Calculated properties

With r2SCAN, we obtain for Mo(S) Σ3 (112)/[1-10] symmetric tilt grain boundary, bcc Mo host with S at the boundary (one solute atom per 0.73 nm²) (remark: not checked against measurements) a free-surface segregation energy from a substitutional site in bulk Mo (negative if bound) (solute at its most stable site on either fracture surface) of -4.38 eV.
Calculations on the band of the Si-Cl stretch of Cl bonded to Si (the lower in wavenumber of 2 such; 2 modes per cell) at the reacting site after the step SiH2Cl2(g) → SiH2Cl* + Cl* (at the two atoms of one dimer (bare Si and bare C)) on Si(001)-2×1 with all other surface sites capped by H (2.4 nm² cell) with PBEsol (remark: not checked against measurements; the product may have lower forms; less sure, as it couples to atoms that were held; rough, from few k-points) yield an infrared intensity (per cell, summed over both in-plane directions) of 25 km/mol.
With TASK on r²SCAN geometries, we obtain for P6_3mc ZnO with a substitutional Mo_Zn concentration of 8.8×10²⁰ cm⁻³ (2.08% of Zn sites) (periodic array of neutral dopants, at the undoped r2SCAN lattice, no spin-orbit coupling) (remark: not checked against measurements) a mean energy of the lowest minority-spin Mo d level in the conduction band (above the valence band edge) of 3.98 eV, a bottom of the lowest minority-spin Mo d level in the conduction band (above the valence band edge) of 3.92 eV, a top of the lowest minority-spin Mo d level in the conduction band (above the valence band edge) of 4.08 eV, a filling of the lowest minority-spin Mo d level in the conduction band of 0.0 % and a share on Mo of the lowest minority-spin Mo d level in the conduction band of 73 %.
With RPBE//rev-vdW-DF2, we obtain for the reaction Ru(cymene)(chd)* → Ru(cyclo[C(CH(CH3)2)CHCHC(CH2)CHCH])(chd)* + H* on Ru(0001) precovered with 0.6 cymene per nm² (1.59 nm² cell, chd: 1,3-cyclohexadiene, cymene: p-cymene) (remark: any barrier to entering the layer is left out) an energy of the transition state relative to the gas-phase reactant of 2.15 eV.
Calculations on SiHF2* → SiF2* + H* on Ir(211) with optB88-vdW//rev-vdW-DF2 (remark: the same calculation in rev-vdW-DF2 missed its lab check; the saddle is mainly another motion than the bond's breaking) yield an activation barrier from the adsorbed reactant of 0.05 eV.
With r2SCAN, we obtain for the 96 O atoms in a-InGaZnO4 obtained at a quenching rate of 3 K ps⁻¹ (defect-free, quenched sample 3) (remark: not checked against measurements; a learned potential made the glass) a mean initial-state O 1s binding-energy shift (of the 13 bonded to 1 In, 1 Ga and 2 Zn, relative to the mean of all) of 0.13 eV and a mean initial-state O 1s binding-energy shift (of the 3 bonded to 1 In and 3 Zn, relative to the mean of all) of -0.28 eV.
Calculations on Ru-for-Ti substitution at the (011) twin boundary of C54-TiSi2 (3.53 solute atoms per nm², with a the shortest axis and c the longest) with PBEsol + Landauer transport (remark: the same calculation in r2SCAN missed its lab check on pure metals' clean boundaries; the solute hardly binds there; the solute's site lies off the boundary plane; may not be converged) yield a specific resistance added to the clean boundary's of 1.96 fΩ m², a specific resistance of 2.74 fΩ m², a mean electron reflection probability of 62.6 % and a Landauer conductance per area of 0.2282 ×10¹⁵ S/m².
With r²SCAN+rVV10, we obtain for the reaction Si-C + H2 → Si-H + H-C of one molecule with one Si-C bond in a-SiOC (9 at.% C, H-free, Si42C10O64 supercell) (at one 2.05 Å bond picked for a low transition state, with the attacked Si bonded to 2 O and 2 C, and the leaving C to 4 Si at angles of 100°, 101° and 113° to the bond) (remark: the glass is a bond-switching model) a zero-point correction to the energy of the molecule beside the bond before it reacts (relative to the free gas and the empty glass) of 0.02 eV and a zero-point correction to the reaction energy (from the free gas and the empty glass) of 0.30 eV.